Formula & Space group & Case & Functional & Calculated energy band gap [eV] \\
\hline
(100)-oriented Ni$_{5}$Pd$_{2}$Pt$_{2}$ surface & C2/m & 5.2 Å film & PBEsol+DMFT & 0.0 \\